DFT results

tetragonal Co4NiRuTi4 (P4/mmm) was studied in r2SCAN meta-GGA, where its near-Fermi-level density of states (DOS, window half-width ≈ 0.2 eV) equals 0.884 states/eV per atom.
Within DFT (PBEsol), cubic Mo3Ti (Fm-3m) (biaxial ε∥ = +3%, (111) plane) is found to have a near-Fermi-level density of states (DOS, window half-width ≈ 0.2 eV) of 0.804 states/eV per atom, a mean carrier speed at the Fermi energy of 5.516 10⁵ m/s, a strain energy per atom of 24.08 meV atom⁻¹ and a mean in-plane normal stress in the tension-positive convention of 8.874 GPa.